First-principles data

Q: What does DFT-LDA give for germanium incorporated on the silicon sublattice (6-fold site) in Ni₃Si₄ (R3̄m) (1 of 16 replaced)?
A: The density of states N(E) averaged over approximately E_F ± 0.4 eV is 0.317 states/eV per atom.

Task: estimate the BEEF-vdW result for cadmium incorporated on the aluminum sublattice (site 1 of 2) in Hf₁₂TiAl₃ (P4/mmm) (1 of 6 replaced).
Answer: density of states N(E) averaged over approximately E_F ± 0.4 eV 1.012 states/eV per atom

Task: estimate the WC result for a neutral zirconium-site vacancy (site 1 of 5) in HfZr₁₂Al₃ (P4/mmm) (supercell of 32 atoms).
Answer: density of states N(E) averaged over approximately E_F ± 0.4 eV 1.092 states/eV per atom

Task: estimate the DFT (PBEsol) result for SnGeTe₂ (Cm).
Answer: length of lattice vector a 7.549 Å, b 4.295 Å, c-axis length 14.38 Å, density 6.473 g cm⁻³, ⟨d_NN⟩ 2.921 Å and lattice parameter β (conventional cell) 100.6 deg

Q: What does DFT (r2SCAN) give for the (112̄0) surface plane of Ba₂Pd₆AlSb (R3̄m) (13.7 Å thin film) (remark: doubtful: the cells may differ in a second way, such as a distortion that only some of them made, so their differences needn't come from the stated change)?
A: The distance between the top and bottom atomic planes of the slab is 12.59 Å.

Task: estimate the hybrid DFT (HSE06) result for the (100) surface plane of AlBiO₄ (Cmmm) (6.5 Å thin film).
Answer: EA 7.43 eV

Task: estimate the DFT (r2SCAN) result for the (001) surface plane of MgPd₂As (Pnma) (8.4 Å thin film).
Answer: ⟨d_NN⟩ 2.532 Å, distance between the top and bottom atomic planes of the slab 7.295 Å and min. internuclear distance 2.421 Å

Q: What does SevenNet-0 (machine-learned potential) give for Ni9Ag2AuC3 (P-3m1)?
A: The cell volume per atom is 11.3 A^3/atom.

Q: What does DFT (PBEsol) give for the (101̄1) surface plane of tantalum heminitride (P3̄1m) (10.0 Å thin film)?
A: The electron work function is 3.71 eV.

Q: What does DFT (r2SCAN) give for the (010) surface plane of gallium orthotantalate (Pna2₁) (13.9 Å thin film)?
A: The ⟨d_NN⟩ is 1.902 Å, the distance between the top and bottom atomic planes of the slab is 13.74 Å and the min. internuclear distance is 1.809 Å.

Q: What does DFT (r2SCAN) give for BaLaSr₂Zn (Cmcm)?
A: The cell volume per atom is 43.9 A^3/atom.

Task: estimate the vdW-DF3-opt2 result for AgCu₇ (I4/mmm).
Answer: density of states N(E) averaged over approximately E_F ± 0.2 eV 0.302 states/eV per atom

Q: What does HISS give for the (112̄0) surface plane of MgPb₃S₄ (R3̄m) (6.1 Å thin film)?
A: The computed energy gap is 1.03 eV.

Task: estimate the DFT (PBEsol) result for the (010) surface plane of CaLaAgTe₃ (P2₁/m) (4.3 Å thin film).
Answer: ionisation energy 5.49 eV

Task: estimate the DFT (r2SCAN) result for a neutral Sr interstitial in SrRhCoO6 (P312) (27-atom cell, from the pure elements).
Answer: formation enthalpy -4.43 eV

Task: estimate the DFT (r2SCAN) result for a neutral Pb vacancy in BaPbCl4 (P4/mmm) (24-atom cell).
Answer: computed largest eigenvalue gap in the neighborhood of the Fermi level 4.198 eV and computed gap between the highest occupied and lowest unoccupied levels 0.000 eV